Computed values

When intermetallic Nb₁₆CuPt (space group #65) is calculated with SCAN+rVV10 (remark: doubtful: it includes the strain energy of another functional's geometry), the E_mix (ref. Nb₈Pt and Nb₈Cu, both Fmmm) is 1.156 meV/atom.